Simulation summary

MgBi4O8 (P-1), +1% biaxial strain in the (001) plane by DFT-r2SCAN → lowest optical phonon at the zone centre (negative if imaginary) 47.34 cm⁻¹
LiSbTe2 (P4mm) by DFT-PBEsol → lowest optical phonon at the zone centre (negative if imaginary) 17.31 cm⁻¹
ZrV4Mo (F-43m) by PET-MAD-S 1.6 (machine-learned potential) → lowest optical phonon at the zone centre (negative if imaginary) 180.8 cm⁻¹
LiGaSSe (I212121) by DFT-r2SCAN → lowest optical phonon at the zone centre (negative if imaginary) 90.69 cm⁻¹